Calculated properties

ZrSnGeSiO<sub>8</sub> (P1) by GGA-PBEsol (remark: doubtful: the cell and its end members may not have kept one structure) -> energy relative to the composition-weighted average of Sn<sub>2</sub>GeSiO<sub>8</sub> and Zr<sub>2</sub>GeSiO<sub>8</sub> in their C2 forms 15.51 meV atom⁻¹